Within HISS, missing O atom near the interface of amorphous Al2O3 with amorphous InGaZn4O7 (0.4 Å deep in the a-Al2O3 layer measured from interface 2, bonded to 2 Al and 1 In) (remark: one site in one model; shallow levels aren't counted; a nearby site is lower; a lower state of another sort isn't counted; includes a wider rearrangement of the stack; a lower structure may be missing) is found to have a stable charge across the gap of amorphous InGaZn4O7 of 2 e.